crystal & space group & case & method & distance between the W-W neighbours that the load stretches most (at 0% tensile strain) [Å] & distance between the W-W neighbours that the load stretches most (at 1% tensile strain) [Å] & distance between the W-W neighbours that the load stretches most (at 2.5% tensile strain) [Å] & distance between the W-W neighbours that the load stretches most (at 5% tensile strain) [Å] & distance between the W-W neighbours that the load stretches most (at 7.5% tensile strain) [Å] & distance between the W-W neighbours that the load stretches most (at 10% tensile strain) [Å] \\
\hline
W & Im$\bar{3}$m & [111] tensile test at a constant confining pressure of 8 GPa, other stresses relaxed, stress and strain measured from the hydrostatically compressed state & r2SCAN & 2.721 & 2.748 & 2.789 & 2.857 & 2.925 & 2.993 \\